First-principles data

the study of a defect (r2SCAN, against HSE06's band edges, with one trapped carrier's self-interaction removed) predicts that Li on Mg's site in MgZn2Se3 (space group Cc) has a defect's formation energy in mid-gap, under the growth that favours it of 0.03 eV.

r²SCAN predicts that interstitial C in Hf3Cu4Si2 (space group P-62m) has a binding energy of one added C atom of -0.64 eV, a volume that one added C atom takes up of 7.6 Å³ and a change of the cell's net moment with one C atom added of 0.00 μB.